formula; case; theory; Ba–As nearest-neighbour bond length for charge 0 [angstrom]; off-center distance of the Ba dopant, charge state 0 [angstrom]; Ba–As nearest-neighbour bond length for charge -1 [angstrom]; off-center distance of the Ba dopant, charge state -1 [angstrom]
CuAu-I Ga0.5Al0.5As; barium incorporated on the gallium sublattice, ordered phase of the alloy; HSE06 hybrid DFT; 2.95; 0.86; 2.99; 0.67